compound & symmetry & functional & magnetic moment per atom [Bohr magnetons per atom] \\
\hline
trigonal Li2CaTe2 & P-3m1 & r2SCAN & 0.0 \\
orthorhombic WFeP & Pnma & PBE & 0.0 \\